1. MgCdZn5O7 in #160, neutral Cd_Zn center (site 3 of 5), 42-atom supercell, referenced to the pure elements: BEEF-vdW (remark: doubtful: it includes the strain energy of another functional's geometry) ΔEf 1.41 eV